PBEsol predicts that neutral interstitial indium in Zr-Pd-In compound ZrPdIn2 (P4/mmm, No. 123) (32-atom host supercell) has a DOS within ~0.4 eV of EF of 0.449 states/eV per atom.
r2SCAN+rVV10 gives cobalt at the silicon position (6-fold site) in benitoite-type BaSi4O9 (substituted fraction x = 1/8) a net spin magnetisation per cell of 5 μB and a largest local spin magnetic moment μ_spin of 3.377 μB.
TASK gives a (001)-oriented surface of Rb2PdH2 (rubidium palladium hydride) (I4/mmm, No. 139) (slab thickness = 19.0 Å) (remark: doubtful: the result may have an error that comes from the set-up or the analysis) a theoretical energy gap of 1.21 eV.
LDA predicts that nitrogen at the arsenic position in SC16 GaAs (substituted fraction x = 1/16) (remark: doubtful: it includes the strain energy of another functional's geometry) has a substitution energy E_sub of 0.17 eV.